amorphous Si28B24N54C8H10 cell representing SiBCN with 8 at.% H, reaction B-N + CH3OH → B-OCH3 + H-N of one molecule with one B-N bond, at one 1.51 Å bond picked as typical, with the attacked B bonded to 2 N and 1 C, and the leaving N to 1 B and 2 Si at angles of 124° and 140° to the bond
functional: transition-state theory on r2SCAN+rVV10
remark: not checked against measurements; the glass is a bond-switching model; this glass's gap and easiest reactions may be those of defects; may be several orders of magnitude too high; the attacked bond doesn't fully break; no tunnelling or back reaction
log10 of the reaction rate constant k in s⁻¹ at 25 °C, starting from the molecular precursor state beside the bond: -33.1
log10 per-bond rate (s⁻¹, equilibrated with 1 bar of gas, 25 °C): -33.1

reactant complex (RC) for the ligand-exchange reaction ZrHCl3 + BH3 → ZrH2Cl2 + BH2Cl in the gas phase, singlet
functional: r2SCAN-D4//ωB97X-D3(BJ)
remark: not checked against measurements
relative enthalpy at 298 K (vs. separated reactants): -226.2 kJ/mol

Al(CH3CH(CH2)CH3)(Me-amd)* → Al(Me-amd)* + CH3CH(CH2)CH3* on the Al/Ru-terminated RuAl(110) surface, Me-amd: N,N'-dimethylacetamidinate
functional: rev-vdW-DF2
remark: this method missed its lab check
forward barrier E_a,fwd, referenced to the adsorbed reactant: 0.36 eV

HNMe2 adsorbed on bare Ge(111), with adatoms and rest atoms (2×2), coverage 0.60 per nm², intact
functional: HSE06-D3//r2SCAN+rVV10
remark: the same calculation in r2SCAN+rVV10 missed its lab check
adsorbate binding energy E_b (more negative = stronger binding): -0.83 eV

hydroxylated α-quartz SiO2(0001) surface with a geminal silanol density of 9.7 OH/nm², etch step (*O)2SiF(OH) + HF(g) + NH3(g) → (*O)SiF2(OH) + *OH + NH3(g) (HF breaking the Si-O back bond, with NH3 as the proton's relay), 1.44 nm² cell
functional: HSE06-D3(BJ)//r2SCAN+rVV10
remark: r2SCAN+rVV10 missed its lab check on barriers
activation barrier relative to the adsorbed state: 1.31 eV
saddle-point energy relative to the separated reactants: -0.04 eV
E_a,rev (from an intermediate): 0.59 eV
highest overall barrier between any state and a later state, with the desorption step counted: 1.31 eV

ZrSiO4 (space group I41/amd), N on O's site, net spin 1 μB at charge +4 and 2 μB at charge +3
functional: DD-r2SCAN
remark: it has rearranged away from the named sites; the same atoms are lower as another defect; one charge is never the lowest (negative U); one vibration describes it poorly; from an extrapolated curve; such values missed their lab check
Huang-Rhys parameter for charge state +4, from the relaxed geometry of charge state +3: 64

aqueous Zr(OH)2F-OZr(OH)3 + OH⁻ reaction (Zr–O cleavage, ZrO2 cluster model), 3 further explicit waters, etchant at 1 mol/L, hydrolysis
functional: LC-ωPBE-D3(BJ)/SMD//B3LYP-D4
remark: this method missed its lab check; the metal has fewer neighbors than in many solids, so may react far more easily than its film; the metal may hold too few waters; ωB97M-V's barriers on metals are below measured ones; forms with a further bridge, which can be much lower, were left out
overall free-energy barrier ΔG‡ (25 °C, largest climb from the reactants or any earlier minimum): 51.9 kJ/mol
log10 of the Eyring rate constant per bond (s⁻¹) at 25 °C and 1 M etchant: 3.7

alpha-aluminium oxide, phosphorus interstitial defect (P(i)), charge -1
functional: GGA-PBEsol
P–Al distance (3rd to 4th nearest Al atoms): 2.22 angstrom
radial force constant per pair for the 3rd to 4th shortest P–Al distances: 11.8 eV/Å²

monoclinic zirconium oxide, carbon–fluorine defect pair (C(O)–F(O)), charge 0, spin 1/2, on the O site with 4 Zr at a mean 2.21 Å and the O site with 3 Zr at a mean 2.09 Å, about C1 symmetry, nucleus: O with 4 Zr at 2.15 to 2.30 Å, 2.59 Å from the atom with the most spin
functional: r2SCAN on HSE06 geometries
remark: this charge is never the stable one; in a test radical the isotropic part was over 25% off the all-electron value
¹⁷O A_iso: -25.7 MHz
¹⁷O anisotropic hfi parameter (A∥ − a)/2: -9.84 MHz

Zn4SeS3 (space group P-43m), K on Zn's site, an ordered alloy
functional: DD-RSH-CAM
remark: a lower state may be missing; a further charge may be stable; this method missed its lab check
max. stable charge state q: 1 e
lowest thermodynamically stable charge state: -1 e

HF-induced splitting of Hf(OH)3-OHf(OH)3 (HfO2 model cluster) at its Hf–O bond under aqueous conditions, no further explicit waters, etchant at 1 mol/L, a path on which the metal first binds the new group
functional: PBE0-D3(BJ)/SMD//B3LYP-D4
remark: this method missed its lab check; the change with temperature is unreliable; the metal has fewer neighbors than in many solids, so may react far more easily than its film; the metal may hold too few waters; ωB97M-V's barriers on metals are below measured ones; forms with a further bridge, which can be much lower, were left out
log10 of the Eyring rate constant per bond (s⁻¹) at 80 °C and 1 M etchant: 3.7

a-In-Ga-O (cation ratio In:Ga = 3:1), O atom (neighbours Ga at 1.98 Å (which has 4 O), Ga at 2.08 Å (5 O), In at 2.24 Å (5 O), In at 2.29 Å (5 O); 2.19 Å from the defect) at an O vacancy (charge +2; the missing O was bonded to 2 In and 1 Ga; nearest metals In at 2.3 Å, Ga at 2.3 Å, In at 2.4 Å, Ga at 3.2 Å and In at 3.4 Å)
functional: LAK with a full core hole on r2SCAN geometries
remark: such values missed their lab check; a learned potential made the glass; includes a lasting rearrangement of the glass
O K-edge XANES onset shift (same atom, with defect minus without): -0.28 eV
defect-induced shift of the same atom's O K-edge absorption centroid: -0.39 eV

C (space group Fd-3m), Be on C's site next to N on C's site, charge 0, spin 1/2, about Cs symmetry, nucleus: N with 3 C at 1.50 to 1.51 Å and 1 Be at 1.62 Å, part of the defect, 2.75 Å from the atom with the most spin
functional: HSE06 hybrid DFT
¹⁴N isotropic hyperfine coupling constant: -1.43 MHz
axial part b of the ¹⁴N hyperfine interaction (A∥ = a_iso + 2b): 0.38 MHz
¹⁴N NQCC: -5.08 MHz
η: 0.02
spin density integrated over the atom's Voronoi cell: 0.004 electrons
p-orbital spin population in the atom's PAW sphere: 0.002 electrons

gas-phase reaction HfCl4 + Si(OH)3(Si(OH)3) → Hf(Si(OH)3)Cl3 + SiCl(OH)3, second reactant: a molecular model of an oxygen vacancy, which is an Si-Si bond; surface modeled: silica
functional: ωB97X-D3(BJ)
interatomic distance R(Si-Cl) of the newly created bond in the second product: 2.06 angstrom
MBO(Si–Cl) for the new bond in the second product: 1.13
net charge on Si in the second product from Hirshfeld population analysis: 0.52 e

amorphous mixed oxide of indium, gallium and zinc in the atomic proportions 2:3:1, O atom (bonded to 1 In, 1 Ga and 1 Zn; 3.68 Å from the defect) at interstitial H (charge +1; as a hydroxyl; nearest metals Ga at 2.5 Å, In at 2.7 Å, In at 2.9 Å, Zn at 3.1 Å and Ga at 3.1 Å)
functional: r2SCAN meta-GGA
remark: not checked against measurements; a learned potential made the glass; without the cell's charged background, about 0.2 eV higher per unit of positive charge; with the core hole its sign may differ
initial-state O 1s core-level binding energy shift relative to the O average in the defect-free film: -1.03 eV
initial-state oxygen 1s core-electron binding energy minus that of the same atom without the defect: -0.04 eV

a-In-Ga-O (cation ratio In:Ga = 2:1), In atom (bonded to 5 O; to 6 O without the defect; 2.31 Å from the defect) at an O vacancy (charge 0; the missing O was bonded to 4 In; nearest metals In at 1.7 Å, In at 1.9 Å, In at 2.3 Å, In at 2.4 Å and Ga at 3.5 Å)
functional: HSE06 on r2SCAN geometries
remark: such values missed their lab check, which had only other elements; a learned potential made the glass; it may ionize in a larger cell
¹¹⁵In quadrupolar coupling constant C_Q: 194 MHz

β-trisilicon tetranitride, oxygen–hydrogen defect pair (O(N)–H(i)), on the N site with 3 Si neighbours at a mean 1.73 Å, net spin 0 μB at charge +2 and 1 μB at charge +1
functional: DD-r2SCAN
remark: one charge is never the lowest (negative U); the pair isn't bound at some charges
(+2/+1) charge transition level above the VBM: 4.54 eV
(+2/+1) charge transition level below the CBM: 2.41 eV

indium monophosphide (space group F-43m), PKA on the P sublattice, bonded to 4 In, 144-atom cell at 0 K, kicked about 3° off [-1-1-1], 3° from pointing at a bonded neighbour, on a line that passes 0.1 Å from the In atom 2.5 Å ahead, one trajectory after a recoil of 17.2 eV
functional: PBEsol on r2SCAN geometries
remark: not checked against measurements
stored energy E_stored of the displacement damage after structural relaxation: 4.84 eV

one F atom on free-standing graphene with a six-atom hole (one ring) whose 6 rim atoms are replaced by N, where it lands
functional: HSE06-D3(BJ) on r2SCAN+rVV10 geometries
total magnetization: 1 Bohr magnetons

an O vacancy near the interface of amorphous SiO2 on β-Ga2O3(-201), 1.2 Å into the β-Ga2O3 from interface 2, at a site bonded to 3 Ga + 1 Si, Fermi level at the VBM of β-Ga2O3, against O2 molecules
functional: HSE06 hybrid DFT
remark: one site in one model; not converged with the cell's size; not checked against measurements
formation energy, charge state +2: -0.87 eV

wurtzite aluminium nitride (space group P6_3mc), nickel atom occupying an aluminum lattice site (Ni(Al)), charge -1, spin 1, about Cs symmetry, nucleus: Al with 4 N at 1.84 to 1.91 Å, 3.09 Å from the atom with the most spin, mean of 2 alike
functional: r2SCAN on HSE06 geometries
²⁷Al nuclear quadrupole coupling constant (NQCC): -4.38 MHz
spin density integrated over the atom's Voronoi cell: 0.004 electrons

clean Ru(0001) surface, band of the symmetric Ru-F stretch of F bonded to three Ru (3 modes per cell) at the reacting site after the step WF4* → WF3* + F* (earlier: WF6 dissociates at its bond to F, then the fragment gives F to the face), 1.0 nm² cell
functional: GGA-PBEsol
remark: the product may have lower forms
average length of the stretching bonds: 2.228 angstrom

gaseous NiCl2(C2H4), name: dichloro(ethylene)nickel
functional: G0W0@ωB97X-D3(BJ)//ωB97X-D3(BJ)
remark: not checked against measurements
binding energy of the occupied level numbered 19 from the HOMO, degenerate sets counted once: 14.3 eV
binding energy of the occupied level numbered 20 from the HOMO, degenerate sets counted once: 14.5 eV
binding energy of the occupied level numbered 21 from the HOMO, degenerate sets counted once: 14.6 eV
binding energy of the occupied level numbered 22 from the HOMO, degenerate sets counted once: 15.1 eV
binding energy of the occupied level numbered 23 from the HOMO, degenerate sets counted once: 15.7 eV
binding energy of the occupied level numbered 24 from the HOMO, degenerate sets counted once: 15.9 eV

RuOF4 + SiF2 → RuO(SiF3)F3 (insertion, gas phase)
functional: ωB97X-D3(BJ)
remark: a species has a lower, rearranged form
ΔS_rxn at 298 K and 1 bar: -153.5 J/(mol K)
zero-point vibrational energy contribution to the heat of reaction: 7.2 kJ/mol

GaP (F-43m) at 6.25% Ge occupancy of the P site (1.5×10²¹ Ge atoms per cm³), periodic array of neutral dopants, at the undoped r2SCAN lattice, no spin-orbit coupling
functional: r2SCAN meta-GGA
remark: not checked against measurements
p/N_A: 1

IrAl (space group Pm-3m), freestanding nanowire (growth direction [100], diameter 2.44 nm), 104 atoms per repeat, as Al52Ir52
functional: r2SCAN meta-GGA
N_broken/N_bulk for bonds no longer than 3.11 Å in the ideal cut: 11 %
proportion of under-coordinated atoms in the unrelaxed, as-cut geometry: 38 %

regular As–As bond carrying 2 additional F atoms, near the Al2O3/As-terminated In0.5Ga0.5As(001) interface, 1.2 Å into the In0.5Ga0.5As from interface 2, the lower As-terminated (001) face of In0.5Ga0.5As against Al2O3
functional: HSE06 hybrid DFT
remark: one site in one model; a lower state of another sort isn't counted; the passivant doesn't stay bonded at the defect; includes a wider rearrangement of the stack; not checked against measurements
E_pass (vs. F2 molecules, E_F at In0.5Ga0.5As midgap, exothermic if negative): -7.40 eV
passivation reaction energy (negative if exothermic) from 2 HF, releasing H2 (Fermi level at mid-gap of In0.5Ga0.5As): -1.59 eV

(111) face of silicon in which each topmost atom carries one CH3, F atom (bonded to Si of the surface) of reacted F2 (split into CH3F (with CH3 from the slab, with no bond to the surface) and F (on Si)), coverage 0.87 per nm²
functional: r2SCAN ΔSCF on r2SCAN+rVV10 geometries
remark: not checked against measurements; other products may be lower
F 1s core-level shift (CLS) from F bonded to F in the free F2 molecule: -7.27 eV
ΔBE_initial(F 1s) vs F bonded to F in gas-phase F2: -3.87 eV
final-state contribution to the F 1s core-level shift relative to F bonded to F in gas-phase F2: -3.40 eV

Al(dmap)(CH3)2 adsorbed on Al/Ni-terminated NiAl(110) precovered with 2.4 dmap per nm², 1.64 nm² cell, dmap: 1-dimethylamino-2-propoxide
functional: rev-vdW-DF2
remark: this method missed its lab check on clean surfaces; the layer has a lower arrangement that the search missed
adsorption energy ΔE_ads (exothermic negative): -0.53 eV

Ga on Si's site near the interface of amorphous SiO2 on amorphous InGaZnO4 (model 2), 5.7 Å into the amorphous SiO2 from interface 1, at a site bonded to 4 O, Fermi level at the VBM of amorphous InGaZnO4, against α-Ga and Si
functional: HISS
remark: one site in one model; a hybrid's energy for a metal is a doubtful reference; not checked against measurements
formation energy, charge state 0: 6.21 eV
formation energy, charge state -1: 6.93 eV

monoclinic HfO2, space group P21/c, doped with lanthanum (12.5% of cation sites) and containing 3.12% compensating oxygen vacancies, clamped to the polar phase's (001) plane at -2% biaxial strain, in its own lowest orientation, one quasi-random Hf28La4O62 cell
functional: HSE06 on r2SCAN+rVV10 geometries
remark: not checked against measurements; the polar phase is strongly distorted
highest occupied electronic level measured from that of the polar Pca2_1 film, with energies lined up at the anions: -0.15 eV
anion-aligned conduction band edge, with the polar Pca21 film's conduction band edge as zero: -0.33 eV

tetragonal (P42/nmc) Hf0.5Zr0.5O2 with Gd on 12.5% of the cation sites and compensating vacancies on 3.12% of the O sites, clamped to the polar phase's (001) plane at 0% biaxial strain, in its own lowest orientation, one quasi-random Hf14Zr14Gd4O62 cell
functional: DFT-LDA
remark: the same calculation in r2SCAN+rVV10 missed its lab check; the tetragonal cell is distorted, and is tetragonal only on average
energy referenced to the polar Pca21 film: -21.3 meV per formula unit